First-principles data

| Crystal | System | Theory | Remark | Result |
|---|---|---|---|---|
| β-Si3N4(0001) surface with 6.0 NH2 and 6.0 NH groups per nm² | surface N atom (bonded to 2 H and Si, and to Zr of the adsorbate; 0.2 Å above the adsorbate-free surface's top heavy atom) beside the adsorbed product of the step N-H* + Zr(NEtMe)4 → N-Zr(NEtMe)3* + HNEtMe, surface concentration Γ = 0.67 nm⁻² | HSE06 ΔSCF on r²SCAN+rVV10 geometries | its lab check passed, but had no case like this; the product may have lower forms | N 1s core ionization energy (relative to the vacuum level of the surface with no adsorbate, calibrated using one experimental peak) 402.54 eV; N 1s binding energy shift relative to the substrate peak 2.10 eV |
| hydroxyl-terminated monoclinic HfO2 (-111) (terminal OH: 2.3 nm⁻², bridging OH: 2.3 nm⁻², H2O: 2.3 nm⁻²) | N atom (bonded to 2 C and Hf; N-C 1.45 Å, N-Hf 2.07 Å; one of 2 alike) of intact adsorbed Hf(NMe2)4, surface concentration Γ = 0.76 nm⁻² | r²SCAN ΔSCF on r²SCAN+rVV10 geometries | its lab check passed, but had no case like this; at best metastable, as a reacted form is lower; a bond of the surface opens | N 1s core ionization energy (relative to the vacuum level of the surface with no adsorbate, calibrated using one experimental peak) 402.16 eV |
| α-cristobalite SiO2(101) with 4.9 single silanols per nm² | N atom (in C4H12N2Sb; bonded to 2 C and Sb; one of 2 alike) of the adsorbed product of the step O-H* + Sb(NMe2)3 → O-Sb(NMe2)2* + HNMe2, coverage 0.61 per nm² | PBEsol ΔSCF on r²SCAN+rVV10 geometries | its lab check passed, but had no case like this; the product may have lower forms; less sure, as electrons probably drifted into a level that the hole pulls down | N 1s core ionization energy (relative to the vacuum level of the surface with no adsorbate, calibrated using one experimental peak) 404.06 eV |